Calculations on Ga3Al3As3Sb2P (P31m) with r2SCAN+D3(BJ) yield an electron effective mass of 0.27 mₑ.
Calculations on AgPdMn2As2 (P-4m2) with DFT-PBEsol (remark: not the ground state) yield a DOS near E_F (about ±0.2 eV) of 0.621 states/eV per atom, a near-E_F spin polarization of -37.90 % and a max. atomic spin moment m_s of 3.643 μ_B.
Calculations on a 2D slab of SbGaSe2Te (R3m) (2L) with PBE+D3(BJ) yield an average nearest-neighbor distance ⟨d_NN⟩ of 2.762 Å, a thickness excluding van der Waals radii of 16.08 Å and a mean interlayer d-spacing of 9.465 Å.
With DFT-r2SCAN, we obtain for HfZrN2 (P-3m1) a unit-cell edge length a of 3.159 Å and a unit-cell parameter c of 10.91 Å.
Calculations on a neutral cadmium vacancy in CdZn2Se3 (P63mc) (48-atom simulation cell) with DFT-PBEsol yield a theoretical widest band gap in the vicinity of the Fermi level of 0.865 eV and a theoretical HOMO-LUMO energy gap ΔE_HL of 0.000 eV.
Calculations on a tantalum atom occupying a niobium lattice site in NbMoS4 (Cm) (x_Ta = 25%) with r2SCAN+rVV10 (remark: doubtful) yield a DOS near E_F (about ±0.4 eV) of 0.400 states/eV per atom.
With MS2, we obtain for a neutral tin vacancy in ordered Sn0.5Si0.5C (P-4m2) (32-atom supercell, elemental reference states) (remark: doubtful: it includes the strain energy of another functional's geometry) a formation enthalpy of 5.12 eV.
With MACE-MPA-0 (machine-learned potential), we obtain for a gold atom occupying a silver lattice site in LaAgPbSb (P4/nmm) (1 out of 8) a substitutional energy of -0.45 eV.
Calculations on AuCuIn(001) (Cmcm) (thickness t = 9.1 Å) with DFT-PBE yield a DOS near E_F (about ±0.2 eV) of 0.414 states/eV per atom.
With HSE06@PBE, we obtain for RbO(100) (Immm) (thickness t = 10.4 Å) a theoretical bandgap of 2.44 eV.
With DFT-PBE, we obtain for RuGeO4(010) (Cmmm) (thickness t = 9.5 Å) a work function of 6.25 eV.
With HSE06@PBE, we obtain for GaPO4(100) (I-4) (thickness t = 9.9 Å) a VBM depth below vacuum of 9.87 eV.
Calculations on an oxygen atom occupying a nitrogen lattice site in Ga2NP (P-4m2) (1 out of 8) with DFT-PBEsol (remark: doubtful: it includes the strain energy of another functional's geometry) yield a substitutional energy of -1.88 eV.
Calculations on ordered Hg0.5Zn0.5Te(11-20) (P3m1) (thickness t = 6.8 Å) with SevenNet-l3i5 (machine-learned potential) yield a surface energy per unit area of 0.11 J m-2.
With DFT-PBEsol, we obtain for Hf3Ge2(100) (P4/mbm) (thickness t = 3.6 Å) an average nearest-neighbor distance ⟨d_NN⟩ of 2.742 Å, a separation of the film's two opposite outermost atomic planes of 2.071 Å and a minimum interatomic distance of 2.632 Å.
With PET-MAD-S 1.6 (machine-learned potential), we obtain for ordered In0.4Ga0.6N (C2) a bulk modulus B of 166 GPa.